ωB97X-D3(BJ) predicts that gaseous AsCl2(NEtMe)⁺ (doublet, cation of: dichloro(ethylmethylamino)arsine) (remark: the ion is at best metastable) has an As–Cl interatomic distance (central atom to ligand) of 2.129 Å, an As-N internuclear distance of 1.968 Å, a Cl-As-Cl bond angle of 101 °, a smallest angle between As–Cl and As–N bonds at the same As atom of 93 ° and a maximum bond angle θ(Cl-As-N) of 94 °.